## CH₄N₂O in aqueous solution, singlet; ligand, in any protonation state: urea
ωB97M-V/SMD//B3LYP-D4 with 12 explicit outer waters results
mean total outer-water charge ⟨Q_IAO⟩: -0.12 e

## interstitial O in a non-crystalline In-Ga-Zn mixed oxide (In:Ga:Zn = 3:1:1 by moles of metal), at a site where it rests at charge 0 as a peroxide ion, with O bonded to Zn at 1.96 Å, In at 2.22 Å, In at 2.26 Å, and O bonded to Ga at 2.03 Å, Zn at 2.05 Å, In at 2.59 Å
DD-PBE0 results
remark: a learned potential made the glass; not checked against measurements, and a related check on crystals missed; one site in one model
(0/2-) defect level below the bottom of the conduction band: 1.20 eV
(0/2-) defect level above the top of the valence band: 1.80 eV

## Si, defect pair of B at a substitutional site and interstitial Cr, charge +1, spin 2, about Cs symmetry, nucleus: Si with 4 Si at 2.35 to 2.46 Å and 1 Cr at 2.47 Å, 2.47 Å from the atom with the most spin, mean of 2 alike
HSE06 results
remark: the isotropic part lacks core polarization
²⁹Si principal hyperfine coupling constant (smallest in magnitude): 5.64 MHz
intermediate-magnitude principal value of the ²⁹Si hyperfine tensor: 10.4 MHz
²⁹Si principal hyperfine coupling constant of largest magnitude: 11.1 MHz

## Mg–Au pair (neutral atoms, isolated), zero of energy at infinitely separated atoms, lowest electronic state obtained
scalar-relativistic ωB97M-V results
remark: not checked against measurements
V(r = 2 Å): 0.037 eV
V(r = 2.2 Å): -0.989 eV

## cubic Sc₂O₃ in Ia3̄, interstitial B
DD-RSH-CAM results
remark: a lower state may be missing; the host's gap may be too wide; this method missed its lab check
(3+/+) defect level above the top of the valence band: 5.29 eV
(3+/+) defect level below the bottom of the conduction band: 1.98 eV

## aqueous oxidation of the Si-P bond of SiH2(OH)-PH2 (a cluster model of phosphorus-doped silicon) by H2O2, explicit solvation by 3 extra waters, 1 molar etchant, oxidation in more than one elementary step
B3LYP-D4/C-PCM results
remark: this method missed its lab check; leaves out a competing branch in which the oxidant splits
increase in Gibbs energy at 25 °C across the pair of points setting the barrier in ωB97M-V: 85.0 kJ mol⁻¹

## interstitial H near the interfaces of the HfO₂/SiO₂/Si(001) structure, Δz = 0.2 Å into Si from interface 1 (top (001) face, Si against SiO₂), 2 Si bonded in the +1 state, 1 Si in the -1 state
TASK results
remark: one site in one model; the same calculation in HSE06 missed its lab check
thermodynamic transition level ε(+1/0) relative to the Si valence band maximum: 0.59 eV
thermodynamic transition level ε(0/-1) relative to the Si valence band maximum: 0.57 eV

## C54 TiGe₂, (100) top surface, in-plane current perpendicular to [011], single crystal, fully diffuse surfaces, axes chosen so that a < b < c
r2SCAN + a Boltzmann size-effect model results
remark: not checked against measurements; its bulk resistivity comes from a calculation that missed its lab check
electrical resistivity at T = 295 K for a square cross-section interconnect line with 5 nm width: 52.5 micro-ohm cm
electrical resistivity at T = 295 K for a square cross-section interconnect line with 10 nm width: 32.9 micro-ohm cm
electrical resistivity at T = 295 K for a square cross-section interconnect line with 20 nm width: 23.1 micro-ohm cm

## Al(acac)(CH3) adsorbed on Al-terminated RuAl(100), acac: acetylacetonate
rev-vdW-DF2 results
remark: this method missed its lab check
formation energy referenced to solid Al and gas-phase CH₄, H₂O and H₂: 1.93 eV

## pseudomorphic Nb on Au(100)
r2SCAN+rVV10 results
remark: this method missed its lab check on wetting
film growth energy per atom for ML 1 with unstrained bulk metal as the reference (negative sign = wetting): 0.81 eV
incremental formation energy per atom of layer 2 vs. unstrained bulk metal: -0.31 eV
incremental formation energy per atom of layer 3 vs. unstrained bulk metal: 0.29 eV
γ(1 ML/substrate) − γ(bare substrate), with μ_metal = E_bulk: 1.55 J m⁻²
Eb(1 ML) = (E_slab + N E_atom − EML/slab)/N: 5.95 eV
energy per film atom to move the first monolayer from on top of the substrate to just below its top layer: -1.22 eV

## clean Mo(110) surface, surface Mo atom (bonded to 10 Mo, and to F of the adsorbate; level with the adsorbate-free surface's top heavy atom; one of 9 alike) beside reacted MoF6 (split into F4Mo (on Mo) and 2 × F (on Mo)), at a coverage of 0.89/nm²
RPBE ΔSCF on r2SCAN+rVV10 geometries results
remark: its lab check passed, but had no case like this; other products may be lower
Mo 3d5/2 core-level binding energy relative to EF (calibrated against one experimental peak): 227.77 eV
Mo 3d5/2 BE shift from the substrate signal: -0.13 eV

## H_i point defect near the interface of a-Al₂O₃ on a-InGa₃Zn₂O₈, d = 0.6 Å from interface 1 into a-InGa₃Zn₂O₈, bonding: 1 O (q = +1), 1 Zn (q = -1)
HSE06 results
remark: one site in one model; this method missed its lab check
Fermi-contact term A_iso for H-1, atom of highest spin density, q = 0: 1176.1 MHz